Calculated properties

the gas-phase dissociation TiCl4(PMe3) → TiCl4 + PMe3 was studied in r2SCAN-D4//ωB97X-D3(BJ) (remark: not checked against measurements), where its energy required to break the bond at T = 0 K equals 0.83 eV.

cleavage of the SbH2–SH bond in gas-phase SbH2(SH) was studied in ωB97M-V//ωB97X-D3(BJ) (remark: not checked against measurements), where its energy required to break the bond at T = 0 K equals 2.48 eV.

Within ωB97M-V//ωB97X-D3(BJ), the removal of one oxygen atom from an isolated HONO molecule to leave N(OH) (parent molecule: nitrous acid) (remark: not checked against measurements) is found to have an energy required to break the bond at T = 0 K of 5.49 eV.

Within r2SCAN-D4//ωB97X-D3(BJ), the removal of one hydrogen atom from an isolated LaH2(NH2) molecule to leave LaH(NH2) (remark: not checked against measurements) is found to have an energy required to break the bond at T = 0 K of 2.85 eV.

the removal of one iodine atom from an isolated BHI molecule to leave BH was studied in ωB97M-V//ωB97X-D3(BJ) (remark: not checked against measurements), where its energy required to break the bond at T = 0 K equals 2.66 eV.

the removal of one chlorine atom from an isolated TiCl(OH)2 molecule to leave Ti(OH)2 was studied in CCSD(T)//ωB97X-D3(BJ) (remark: not checked against measurements), where its energy required to break the bond at T = 0 K equals 4.93 eV.

the gas-phase dissociation AlHEt2 → AlEt2 + H was studied in r2SCAN-D4//ωB97X-D3(BJ) (remark: not checked against measurements), where its energy required to break the bond at T = 0 K equals 3.43 eV.

Within B2GP-PLYP-D3(BJ)//ωB97X-D3(BJ), the removal of one bromine atom from an isolated GeClBr molecule to leave GeCl (remark: not checked against measurements) is found to have an energy required to break the bond at T = 0 K of 3.47 eV.

the removal of one bromine atom from an isolated WOBr4 molecule to leave WOBr3 was studied in PBE0-D3(BJ)//ωB97X-D3(BJ) (remark: not checked against measurements), where its energy required to break the bond at T = 0 K equals 2.18 eV.

Within ωB97M-V//ωB97X-D3(BJ), the gas-phase dissociation BCl2(dmae) → BCl2 + dmae (dmae: 2-dimethylaminoethoxo) (remark: not checked against measurements) is found to have an energy required to break the bond at T = 0 K of 6.44 eV.

Within B2GP-PLYP-D3(BJ)//ωB97X-D3(BJ), the gas-phase dissociation B(OEt)2 → B(OEt) + OEt (remark: not checked against measurements; a structure keeps a stray imaginary mode) is found to have an energy required to break the bond at T = 0 K of 3.65 eV.

the gas-phase dissociation HiPr-fmd → (CH3)2CHNHCHNC(CH3)2 + H (parent molecule: N,N'-diisopropylformamidine) was studied in B2GP-PLYP-D3(BJ)//ωB97X-D3(BJ) (remark: not checked against measurements), where its energy required to break the bond at T = 0 K equals 3.60 eV.

Within B2GP-PLYP-D3(BJ)//ωB97X-D3(BJ), the gas-phase dissociation ZnCpMe → ZnMe + Cp (remark: not checked against measurements) is found to have an energy required to break the bond at T = 0 K of 3.09 eV.

the removal of one hydrogen atom from an isolated ZnHF molecule to leave ZnF was studied in PBE0-D3(BJ)//ωB97X-D3(BJ) (remark: not checked against measurements), where its energy required to break the bond at T = 0 K equals 3.31 eV.

Within ωB97M-V//ωB97X-D3(BJ), the gas-phase dissociation Ti(CH2SiMe3)Cl3 → TiCl3 + CH2SiMe3 (remark: not checked against measurements) is found to have an energy required to break the bond at T = 0 K of 2.27 eV.

the gas-phase dissociation Al(O)Me → AlMe + O was studied in B2GP-PLYP-D3(BJ)//ωB97X-D3(BJ) (remark: not checked against measurements), where its energy required to break the bond at T = 0 K equals 5.28 eV.

Within PBE0-D3(BJ)//ωB97X-D3(BJ), cleavage of the P(NH2)–NH2 bond in gas-phase P(NH2)2 (remark: not checked against measurements; a ground state's spin is unsure) is found to have an energy required to break the bond at T = 0 K of 3.27 eV.

the gas-phase dissociation SiMe3(NHSiMe3) → SiMe2(NHSiMe3) + CH3 was studied in r2SCAN-D4//ωB97X-D3(BJ) (remark: not checked against measurements), where its energy required to break the bond at T = 0 K equals 3.60 eV.

Within ωB97M-V//ωB97X-D3(BJ), the gas-phase dissociation IrMe(CO)3 → Ir(CO)3 + CH3 (remark: not checked against measurements) is found to have an energy required to break the bond at T = 0 K of 2.86 eV.

the gas-phase dissociation Ga(OMe) → Ga + OCH3 was studied in ωB97M-V//ωB97X-D3(BJ) (remark: not checked against measurements), where its energy required to break the bond at T = 0 K equals 4.02 eV.

the removal of one fluorine atom from an isolated AsF4 molecule to leave AsF3 was studied in PBE0-D3(BJ)//ωB97X-D3(BJ) (remark: not checked against measurements), where its energy required to break the bond at T = 0 K equals 1.50 eV.

Within ωB97M-V//ωB97X-D3(BJ), the gas-phase dissociation iPrCpH → iPrCp + H (parent molecule: 1-isopropylcyclopentadiene) (remark: not checked against measurements) is found to have an energy required to break the bond at T = 0 K of 3.39 eV.

the gas-phase dissociation SeH(OiPr) → Se(OiPr) + H was studied in PBE0-D3(BJ)//ωB97X-D3(BJ) (remark: not checked against measurements), where its energy required to break the bond at T = 0 K equals 2.84 eV.

cleavage of the IrF–NH2 bond in gas-phase IrF(NH2) was studied in r2SCAN-D4//ωB97X-D3(BJ) (remark: not checked against measurements; includes a large, rough spin-orbit shift; a ground state's spin is unsure), where its energy required to break the bond at T = 0 K equals 3.80 eV.